First-principles data

HSE gives Bi_S in free-standing monolayer 2H-WS2 (remark: a charge is only barely stable; such values missed their lab check) a transition level above valence band (+1/0) of 0.05 eV, a transition level below conduction band (+1/0) of 2.32 eV and a transition level relative to the vacuum level (+1/0) of -6.07 eV.